Calculated properties

crystal & space group & system & method & remark & E(2+/+) - E$_{VBM}$ [eV] & E$_{CBM}$ - E(2+/+) [eV] & E(+/0) - E$_{VBM}$ [eV] & E$_{CBM}$ - E(+/0) [eV] \\
\hline
tetragonal NaLi$_{3}$SiO$_{4}$ & I4$_{1}$/a, tetragonal & $\mathrm{Tm_{Na}}$ defect & DD-RSH-CAM & further charges may be stable; 4f levels left out & 7.00 & 2.23 & 7.54 & 1.69 \\